{"formula": "a-TiO2 with 4.1 OH groups per nm² after chemisorption of Ru(PhEt)(Et-chd) at a surface O-H site to form O-Ru(PhEt)(Et-chd·H)*", "case": "H2 adsorbed, 1.46 nm² cell", "xc": "transition-state theory on optB88-vdW//r2SCAN+rVV10", "remark": "not checked against measurements; one patch of a glass that a learned potential made; the precursor's own reaction is doubtful", "Arrhenius activation energy of molecular desorption (250 °C) [eV]": 0.04, "log10 of the rate constant of molecular desorption in s⁻¹ (150 °C)": 12.1, "log10 of the rate constant of molecular desorption in s⁻¹ (250 °C)": 12.2, "log10 of the rate constant of molecular desorption in s⁻¹ (350 °C)": 12.3, "log10 of the rate constant of molecular desorption in s⁻¹ (450 °C)": 12.3}
{"formula": "amorphous Al2O3 with 7.2 OH per nm²", "case": "aniline adsorbed, 1.11 nm² cell", "xc": "transition-state theory on rev-vdW-DF2//r2SCAN+rVV10", "remark": "not checked against measurements; one patch of a glass that a learned potential made; the slab has a lower form", "Arrhenius activation energy of molecular desorption (250 °C) [eV]": 1.19, "log10 of the rate constant of molecular desorption in s⁻¹ (150 °C)": 3.9, "log10 of the rate constant of molecular desorption in s⁻¹ (250 °C)": 6.6, "log10 of the rate constant of molecular desorption in s⁻¹ (350 °C)": 8.4, "log10 of the rate constant of molecular desorption in s⁻¹ (450 °C)": 9.7}
{"formula": "amorphous HfO2 with a surface F density of 6.7 nm⁻²", "case": "butanethiol adsorbed, 1.19 nm² cell", "xc": "transition-state theory on ωB97M-V//r2SCAN+rVV10", "remark": "not checked against measurements; includes a rearrangement of the surface; one patch of a glass that a learned potential made; the slab has a lower form", "Arrhenius activation energy of molecular desorption (250 °C) [eV]": 1.26, "log10 of the rate constant of molecular desorption in s⁻¹ (150 °C)": 3.0, "log10 of the rate constant of molecular desorption in s⁻¹ (250 °C)": 5.9, "log10 of the rate constant of molecular desorption in s⁻¹ (350 °C)": 7.8, "log10 of the rate constant of molecular desorption in s⁻¹ (450 °C)": 9.2}
{"formula": "amorphous Si3N4 with 4.3 NH2 and 4.3 NH per nm²", "case": "Mo(CO)6 adsorbed on a full inhibitor layer of acetic acid (bound by AcOH + NH2* → C2H3O2* + NH3; 4.3 per nm²), 1.16 nm² cell", "xc": "transition-state theory on r2SCAN+rVV10", "remark": "not checked against measurements; one patch of a glass that a learned potential made; the slab has a lower form; with estimated vibrations", "Arrhenius activation energy of molecular desorption (250 °C) [eV]": 0.50, "log10 of the prefactor of molecular desorption in s⁻¹ (250 °C)": 16.4, "log10 of the rate constant of molecular desorption in s⁻¹ (150 °C)": 10.4, "log10 of the rate constant of molecular desorption in s⁻¹ (250 °C)": 11.6, "log10 of the rate constant of molecular desorption in s⁻¹ (350 °C)": 12.3}
{"formula": "hydroxylated m-ZrO2(-111) with 4.5 bridging OH/nm²", "case": "bis(ethylcyclopentadienyl)ruthenium adsorbed on a full inhibitor layer of ethanol (bound by EtOH + OH* → C2H5O* + H2O; 4.5 per nm²), 1.33 nm² cell", "xc": "transition-state theory on ωB97M-V//r2SCAN+rVV10", "remark": "not checked against measurements; with estimated vibrations", "Arrhenius activation energy of molecular desorption (250 °C) [eV]": 0.76, "log10 of the rate constant of molecular desorption in s⁻¹ (150 °C)": 9.2, "log10 of the rate constant of molecular desorption in s⁻¹ (250 °C)": 10.9, "log10 of the rate constant of molecular desorption in s⁻¹ (350 °C)": 12.1}
{"formula": "amorphous WO3 with 4.1 × 10¹⁴ OH/cm² (model of W native oxide)", "case": "bis(ethylcyclopentadienyl)ruthenium adsorbed on a full inhibitor layer of trimethoxy(propyl)silane (bound by Si(nPr)(OMe)3 + H* → SiC5H13O2* + CH4O; 2.0 per nm²), less one molecule per cell,, 1.46 nm² cell", "xc": "transition-state theory on rev-vdW-DF2//r2SCAN+rVV10", "remark": "not checked against measurements; one patch of a glass that a learned potential made; with estimated vibrations", "Arrhenius activation energy of molecular desorption (250 °C) [eV]": 0.88, "log10 of the rate constant of molecular desorption in s⁻¹ (150 °C)": 7.7, "log10 of the rate constant of molecular desorption in s⁻¹ (250 °C)": 9.7, "log10 of the rate constant of molecular desorption in s⁻¹ (350 °C)": 11.1}
{"formula": "amorphous SiO2 with 4.1 OH per nm²", "case": "Mo(CO)6 adsorbed on a full inhibitor layer of 2,2,6,6-tetramethyl-3,5-heptanedione (enol) (bound by Hthd + OH* → C11H19O2* + H2O; 1.4 per nm²), 1.45 nm² cell", "xc": "transition-state theory on optB88-vdW//r2SCAN+rVV10", "remark": "not checked against measurements; one patch of a glass that a learned potential made; the reference layer relaxed to a lower form; the slab has a lower form; with estimated vibrations", "Arrhenius activation energy of molecular desorption (250 °C) [eV]": 0.65, "log10 of the rate constant of molecular desorption in s⁻¹ (150 °C)": 8.7, "log10 of the rate constant of molecular desorption in s⁻¹ (250 °C)": 10.2, "log10 of the rate constant of molecular desorption in s⁻¹ (350 °C)": 11.2}
{"formula": "bare Cu(111)", "case": "HfCl4 adsorbed on a full inhibitor layer of 1,2,4-triazole (bound by triazole → C2H2N3* + ½ H2; 5.4 per nm²), less one molecule per cell,, 1.48 nm² cell", "xc": "transition-state theory on optB88-vdW//r2SCAN+rVV10", "remark": "not checked against measurements; the inhibitors move aside, over an unknown barrier; with estimated vibrations", "Arrhenius activation energy of molecular desorption (250 °C) [eV]": 1.63, "log10 of the rate constant of molecular desorption in s⁻¹ (150 °C)": -2.6, "log10 of the rate constant of molecular desorption in s⁻¹ (250 °C)": 1.1, "log10 of the rate constant of molecular desorption in s⁻¹ (350 °C)": 3.6}
{"formula": "amorphous Si2N2O with 1.7 NH2, 3.4 OH and 3.4 NH per nm²", "case": "butanethiol adsorbed, 1.18 nm² cell", "xc": "transition-state theory on r2SCAN+rVV10", "remark": "not checked against measurements; one patch of a glass that a learned potential made; the slab has a lower form", "Arrhenius activation energy of molecular desorption (250 °C) [eV]": 0.63, "log10 of the prefactor of molecular desorption in s⁻¹ (250 °C)": 17.1, "log10 of the rate constant of molecular desorption in s⁻¹ (150 °C)": 9.5, "log10 of the rate constant of molecular desorption in s⁻¹ (250 °C)": 11.0, "log10 of the rate constant of molecular desorption in s⁻¹ (350 °C)": 12.0, "log10 of the rate constant of molecular desorption in s⁻¹ (450 °C)": 12.6}
{"formula": "clean tungsten (110) surface", "case": "MoCl5 adsorbed on a full inhibitor layer of acetylacetone (enol) (bound by Hacac → C5H7O2* + ½ H2; 2.7 per nm²), 1.48 nm² cell", "xc": "transition-state theory on r2SCAN+rVV10", "remark": "not checked against measurements; the inhibitors move aside, over an unknown barrier; with estimated vibrations", "Arrhenius activation energy of molecular desorption (400 °C) [eV]": 1.62, "log10 of the prefactor of molecular desorption in s⁻¹ (400 °C)": 18.7, "log10 of the rate constant of molecular desorption in s⁻¹ (250 °C)": 3.0, "log10 of the rate constant of molecular desorption in s⁻¹ (400 °C)": 6.5, "log10 of the rate constant of molecular desorption in s⁻¹ (550 °C)": 8.7}
{"formula": "bare TiN(100)", "case": "RuO4 adsorbed on a full inhibitor layer of thiophene (bound by thiophene → C4H3S* + ½ H2; 3.9 per nm²), 1.78 nm² cell", "xc": "transition-state theory on r2SCAN+rVV10", "remark": "not checked against measurements; its electronic state is in doubt; with estimated vibrations", "Arrhenius activation energy of molecular desorption (250 °C) [eV]": 4.20, "log10 of the prefactor of molecular desorption in s⁻¹ (250 °C)": 17.8, "log10 of the rate constant of molecular desorption in s⁻¹ (150 °C)": -32.3, "log10 of the rate constant of molecular desorption in s⁻¹ (250 °C)": -22.7, "log10 of the rate constant of molecular desorption in s⁻¹ (350 °C)": -16.2}
{"formula": "clean ruthenium (0001) surface", "case": "MoO2Cl2 adsorbed on a full inhibitor layer of (dimethylamino)trimethylsilane (bound by SiMe3(NMe2) → SiC5H14N* + ½ H2; 1.9 per nm²), less one molecule per cell,, 1.57 nm² cell", "xc": "transition-state theory on r2SCAN+rVV10", "remark": "not checked against measurements; with estimated vibrations", "Arrhenius activation energy of molecular desorption (400 °C) [eV]": 3.47, "log10 of the prefactor of molecular desorption in s⁻¹ (400 °C)": 17.4, "log10 of the rate constant of molecular desorption in s⁻¹ (250 °C)": -16.1, "log10 of the rate constant of molecular desorption in s⁻¹ (400 °C)": -8.6, "log10 of the rate constant of molecular desorption in s⁻¹ (550 °C)": -3.9}
{"formula": "bare Pt(111)", "case": "MoCl5 adsorbed on a full inhibitor layer of aniline (bound by aniline → aniline*; 1.8 per nm²), less one molecule per cell,, 1.67 nm² cell", "xc": "transition-state theory on optB88-vdW//r2SCAN+rVV10", "remark": "not checked against measurements; with estimated vibrations", "Arrhenius activation energy of molecular desorption (400 °C) [eV]": 2.95, "log10 of the rate constant of molecular desorption in s⁻¹ (250 °C)": -10.3, "log10 of the rate constant of molecular desorption in s⁻¹ (400 °C)": -3.9, "log10 of the rate constant of molecular desorption in s⁻¹ (550 °C)": 0.1}
{"formula": "bare Mo(110)", "case": "MoCl5 adsorbed on a full inhibitor layer of pyrrole (bound by pyrrole → C4H4N* + ½ H2; 4.6 per nm²), less one molecule per cell,, 1.54 nm² cell", "xc": "transition-state theory on rev-vdW-DF2//r2SCAN+rVV10", "remark": "not checked against measurements; the inhibitors move aside, over an unknown barrier; with estimated vibrations", "Arrhenius activation energy of molecular desorption (400 °C) [eV]": 2.81, "log10 of the rate constant of molecular desorption in s⁻¹ (250 °C)": -9.1, "log10 of the rate constant of molecular desorption in s⁻¹ (400 °C)": -3.0, "log10 of the rate constant of molecular desorption in s⁻¹ (550 °C)": 0.8}
{"formula": "Cu2O(100) with 5.6×10¹⁴ cm⁻² bridging OH (copper native oxide model)", "case": "(cyclopentadienyl)tris(dimethylamido)hafnium adsorbed, 1.43 nm² cell", "xc": "transition-state theory on HSE06-D3(BJ)//r2SCAN+rVV10", "remark": "not checked against measurements", "Arrhenius activation energy of molecular desorption (250 °C) [eV]": 1.25, "log10 of the rate constant of molecular desorption in s⁻¹ (150 °C)": 4.7, "log10 of the rate constant of molecular desorption in s⁻¹ (250 °C)": 7.6, "log10 of the rate constant of molecular desorption in s⁻¹ (350 °C)": 9.5, "log10 of the rate constant of molecular desorption in s⁻¹ (450 °C)": 10.8}
{"formula": "bare Co(0001)", "case": "tetrakis(dimethylamido)molybdenum adsorbed, 0.84 nm² cell", "xc": "transition-state theory on optB88-vdW//r2SCAN+rVV10", "remark": "not checked against measurements; crowded by its periodic images", "Arrhenius activation energy of molecular desorption (250 °C) [eV]": 2.62, "log10 of the rate constant of molecular desorption in s⁻¹ (150 °C)": -8.7, "log10 of the rate constant of molecular desorption in s⁻¹ (250 °C)": -2.7, "log10 of the rate constant of molecular desorption in s⁻¹ (350 °C)": 1.3, "log10 of the rate constant of molecular desorption in s⁻¹ (450 °C)": 4.2}
{"formula": "amorphous Ta2O5 with 4.7 OH/nm²", "case": "bis(ethylcyclopentadienyl)ruthenium adsorbed on a full inhibitor layer of acetic acid (bound by AcOH + OH* → C2H3O2* + H2O; 3.9 per nm²), less one molecule per cell,, 1.27 nm² cell", "xc": "transition-state theory on rev-vdW-DF2//r2SCAN+rVV10", "remark": "not checked against measurements; one patch of a glass that a learned potential made; the slab has a lower form; with estimated vibrations", "Arrhenius activation energy of molecular desorption (250 °C) [eV]": 1.12, "log10 of the rate constant of molecular desorption in s⁻¹ (150 °C)": 4.9, "log10 of the rate constant of molecular desorption in s⁻¹ (250 °C)": 7.4, "log10 of the rate constant of molecular desorption in s⁻¹ (350 °C)": 9.2}
{"formula": "OH-terminated a-MoO3 (4.1 OH/nm²) as a model for molybdenum native oxide", "case": "HfCl4 adsorbed on a full inhibitor layer of aniline (bound by aniline + OH* → C6H6N* + H2O; 2.7 per nm²), 1.46 nm² cell", "xc": "transition-state theory on r2SCAN+rVV10", "remark": "not checked against measurements; one patch of a glass that a learned potential made; with estimated vibrations", "Arrhenius activation energy of molecular desorption (250 °C) [eV]": 1.19, "log10 of the prefactor of molecular desorption in s⁻¹ (250 °C)": 17.8, "log10 of the rate constant of molecular desorption in s⁻¹ (150 °C)": 3.6, "log10 of the rate constant of molecular desorption in s⁻¹ (250 °C)": 6.3, "log10 of the rate constant of molecular desorption in s⁻¹ (350 °C)": 8.2}
{"formula": "clean C54-TiSi2(001)", "case": "trimethoxy(propyl)silane adsorbed, 1.57 nm² cell", "xc": "transition-state theory on optB88-vdW//r2SCAN+rVV10", "remark": "not checked against measurements; a lower, reacted state exists; includes a rearrangement of the surface; the slab has a lower form", "Arrhenius activation energy of molecular desorption (250 °C) [eV]": 2.15, "log10 of the rate constant of molecular desorption in s⁻¹ (150 °C)": -4.5, "log10 of the rate constant of molecular desorption in s⁻¹ (250 °C)": 0.4, "log10 of the rate constant of molecular desorption in s⁻¹ (350 °C)": 3.7, "log10 of the rate constant of molecular desorption in s⁻¹ (450 °C)": 6.1}
{"formula": "amorphous InGaZnO4 with 6.9 OH/nm²", "case": "bis(ethylcyclopentadienyl)ruthenium adsorbed, 1.16 nm² cell", "xc": "transition-state theory on optB88-vdW//r2SCAN+rVV10", "remark": "not checked against measurements; crowded by its periodic images; one patch of a glass that a learned potential made; the slab has a lower form", "Arrhenius activation energy of molecular desorption (250 °C) [eV]": 1.30, "log10 of the rate constant of molecular desorption in s⁻¹ (150 °C)": 2.5, "log10 of the rate constant of molecular desorption in s⁻¹ (250 °C)": 5.4, "log10 of the rate constant of molecular desorption in s⁻¹ (350 °C)": 7.4, "log10 of the rate constant of molecular desorption in s⁻¹ (450 °C)": 8.8}
{"formula": "bare CoSi2(111), ending in a Si-Co-Si trilayer", "case": "(dimethylamino)trimethylsilane adsorbed, 1.10 nm² cell", "xc": "transition-state theory on r2SCAN+rVV10", "remark": "not checked against measurements", "Arrhenius activation energy of molecular desorption (250 °C) [eV]": 0.98, "log10 of the prefactor of molecular desorption in s⁻¹ (250 °C)": 19.1, "log10 of the rate constant of molecular desorption in s⁻¹ (150 °C)": 7.3, "log10 of the rate constant of molecular desorption in s⁻¹ (250 °C)": 9.6, "log10 of the rate constant of molecular desorption in s⁻¹ (350 °C)": 11.1, "log10 of the rate constant of molecular desorption in s⁻¹ (450 °C)": 12.2}